Q: What does DFT-r2SCAN give for the (110) surface of RuCo4Ni in Amm2 (4.3 Å film)?
A: The workfunction is 4.49 eV.

Task: estimate the rVV10 result for a (101̄0) slab of hexagonal Al₃IrCa₃Si₂ in P6̄2m, No. 189 (5.9 Å film).
Answer: workfunction 3.43 eV

Q: What does DFT-r2SCAN give for a (010) slab of orthorhombic Ga₂Ca₃Ge₂ in Immm, No. 71 (4.4 Å film)?
A: The workfunction is 2.98 eV.

Q: What does DFT-HSE06 give for a (100) slab of MoSi2-type AlAu₂ in I4/mmm, No. 139 (11.7 Å film)?
A: The workfunction is 4.53 eV.

Q: What does DFT-HSE06 give for a (110) slab of cubic ZnRh₂Ge in Fm3̄m, No. 225 (10.6 Å film)?
A: The workfunction is 4.79 eV.

Task: estimate the DFT-PBEsol result for a (100) slab of tetragonal AuPtMg₂Ba in I4mm, No. 107 (8.7 Å film).
Answer: workfunction 3.29 eV

Task: estimate the DFT-r2SCAN result for a (100) slab of orthorhombic ordered HfTa₀.₅Nb₀.₅O₄ in Cmm2, No. 35 (10.2 Å film) (remark: doubtful: a label or description may not fit the structure that was computed).
Answer: workfunction 3.90 eV

Task: estimate the DFT-HSE06 result for a (100) slab of monoclinic Sn₆AgAu₂Pd₃ in C2/m, No. 12 (13.2 Å film).
Answer: workfunction 4.39 eV

Task: estimate the DFT (LDA) result for the (100) surface of CaMgP in I4/mmm (8.2 Å film) (remark: doubtful).
Answer: workfunction 3.33 eV

Q: What does DFT-HSE06 give for a (110) slab of tetragonal Hf₄CN₃ in P4/mmm, No. 123 (11.3 Å film)?
A: The workfunction is 2.18 eV.

Q: What does DFT-r2SCAN give for a (101̄0) slab of hexagonal Al₃CoNb₂ in P6₃/mmc, No. 194 (13.3 Å film)?
A: The workfunction is 3.99 eV.

Q: What does r2SCAN+D3(BJ)-ATM give for a (010) slab of orthorhombic RuTi₂ in Cmcm, No. 63 (6.6 Å film)?
A: The workfunction is 4.35 eV.